First-principles data

PdRh₂Si₂ [P4/mbm, #127] by SevenNet-0 (machine-learned potential) => stiffness matrix element C44 30.22 GPa, Voigt-Reuss-Hill Poisson ratio ν_VRH 0.421, longitudinal sound speed in the polycrystalline material 5.332 km/s, S-wave velocity of the polycrystalline material 1.972 km/s, Debye temperature ΘD from the average sound velocity 278.2 K
Au₂CuSc₃ [P3̄m1, #164] by PET-OMAD-S (machine-learned potential) => stiffness matrix element C44 34.06 GPa, Voigt-Reuss-Hill Poisson ratio ν_VRH 0.334
BaRhCu2 [R3m] by PET-OMat-S (machine-learned potential) => stiffness matrix element C44 7.78 GPa, Voigt-Reuss-Hill Poisson ratio ν_VRH 0.334
Al₃IrRu₂Sc₃ [P6̄2m, #189] by PET-OMat-S (machine-learned potential) => stiffness matrix element C44 49.11 GPa, Voigt-Reuss-Hill Poisson ratio ν_VRH 0.367, longitudinal sound speed in the polycrystalline material 5.185 km/s, S-wave velocity of the polycrystalline material 2.376 km/s, Debye temperature ΘD from the average sound velocity 308.9 K
InLa₃Mg₂ [P4/mmm, #123] by MACE-MPA-0 (machine-learned potential) => stiffness matrix element C44 32.61 GPa, Voigt-Reuss-Hill Poisson ratio ν_VRH 0.291
FeMn₄Ta₅ [P4/mmm, #123] by PET-OMat-S (machine-learned potential) => stiffness matrix element C44 82.82 GPa, Voigt-Reuss-Hill Poisson ratio ν_VRH 0.305, longitudinal sound speed in the polycrystalline material 5.116 km/s, S-wave velocity of the polycrystalline material 2.709 km/s, Debye temperature ΘD from the average sound velocity 371.0 K
CaMnFeSi2 [I-4m2] by MACE-MPA-0 (machine-learned potential) => stiffness matrix element C44 64.55 GPa, Voigt-Reuss-Hill Poisson ratio ν_VRH 0.248
Ag₂CaGa₂ [P4/nmm, #129] by SevenNet-0 (machine-learned potential) => stiffness matrix element C44 7.22 GPa, Voigt-Reuss-Hill Poisson ratio ν_VRH 0.442
Sc₂Zn [I4/mmm, #139] by PET-OMat-S (machine-learned potential) => stiffness matrix element C44 48.22 GPa, Voigt-Reuss-Hill Poisson ratio ν_VRH 0.268, longitudinal sound speed in the polycrystalline material 5.088 km/s, S-wave velocity of the polycrystalline material 2.863 km/s, Debye temperature ΘD from the average sound velocity 343.4 K
Au₃CuNi₂Sn₆ [P3̄1m, #162] by SevenNet-0 (machine-learned potential) => stiffness matrix element C44 25.14 GPa, Voigt-Reuss-Hill Poisson ratio ν_VRH 0.395, longitudinal sound speed in the polycrystalline material 3.406 km/s, S-wave velocity of the polycrystalline material 1.421 km/s, Debye temperature ΘD from the average sound velocity 174.4 K
Hf4Ru3Ir [I4/mmm] by PET-OMAD-S (machine-learned potential) => stiffness matrix element C44 84.34 GPa, Voigt-Reuss-Hill Poisson ratio ν_VRH 0.323, longitudinal sound speed in the polycrystalline material 4.505 km/s, S-wave velocity of the polycrystalline material 2.305 km/s, Debye temperature ΘD from the average sound velocity 301.1 K
Mg₄Zn₃ [P6₃/m, #176] by MACE-MPA-0 (machine-learned potential) => stiffness matrix element C44 17.53 GPa, Voigt-Reuss-Hill Poisson ratio ν_VRH 0.337, longitudinal sound speed in the polycrystalline material 4.088 km/s, S-wave velocity of the polycrystalline material 2.030 km/s, Debye temperature ΘD from the average sound velocity 255.6 K
AsCs₂Na [P6₃/mmc, #194] by MACE-MPA-0 (machine-learned potential) (remark: doubtful: it relaxed to a cell whose proportions differ from the given one's by over 8%) => stiffness matrix element C44 4.91 GPa, maximum zone-centre phonon frequency ω_max of the modelled cell 146.9 cm-1, Voigt-Reuss-Hill Poisson ratio ν_VRH 0.235, longitudinal sound speed in the polycrystalline material 2.197 km/s, S-wave velocity of the polycrystalline material 1.292 km/s, Debye temperature ΘD from the average sound velocity 120.3 K
BaLaAu2Sn2 [P-3m1] by PET-OMat-S (machine-learned potential) => stiffness matrix element C44 18.47 GPa, Voigt-Reuss-Hill Poisson ratio ν_VRH 0.297, longitudinal sound speed in the polycrystalline material 3.072 km/s, S-wave velocity of the polycrystalline material 1.650 km/s, Debye temperature ΘD from the average sound velocity 178.3 K
CdSn₄Te₅ [I4/mmm, #139] by PET-OMat-S (machine-learned potential) => stiffness matrix element C44 12.08 GPa, Voigt-Reuss-Hill Poisson ratio ν_VRH 0.282, longitudinal sound speed in the polycrystalline material 3.260 km/s, S-wave velocity of the polycrystalline material 1.795 km/s, Debye temperature ΘD from the average sound velocity 187.5 K
Sc5ZrIn4 [P4/mmm] by MACE-MPA-0 (machine-learned potential) (remark: doubtful: it relaxed to a cell whose proportions differ from the given one's by over 8%) => stiffness matrix element C44 58.31 GPa, Voigt-Reuss-Hill Poisson ratio ν_VRH 0.266, longitudinal sound speed in the polycrystalline material 4.472 km/s, S-wave velocity of the polycrystalline material 2.526 km/s, Debye temperature ΘD from the average sound velocity 294.5 K